tetragonal La2Te in I4/mmm (anion: Te) was studied in r²SCAN+rVV10, where its energy of hydrolysis to H2Te equals 0.14 eV per H₂O.